At the PBE level, LiBa2OsO6 (Fm-3m) shows a density of 6.94 g/cm³, a cohesive energy of 5.32 eV/atom and a states at Fermi level of 0.53 per eV per atom.